Simulation summary

According to HSE06, an Al-for-B substitution (Al_B) in cubic boron monoarsenide (electrically neutral) has an Al–As distance to the 4 nearest As neighbors of 2.29 Å and an Al–As bond-stretching stiffness for each of the 4 As atoms closest to Al of 12.8 eV/Å².